Calculated properties

the gas-phase dissociative ionization e⁻ + CoH(CO)2 → CoH(CO) + CO⁺ + 2 e⁻ by PBE0-D3(BJ)//ωB97X-D3(BJ) (remark: not checked against measurements) => minimum energy thermochemically required for the reaction at 0 K 14.97 eV
the gas-phase dissociative electron attachment e⁻ + SnCl2(AsH3) → SnCl(AsH3) + Cl⁻ by r²SCAN-D4//ωB97X-D3(BJ) (remark: not checked against measurements) => minimum energy thermochemically required for the reaction at 0 K 0.40 eV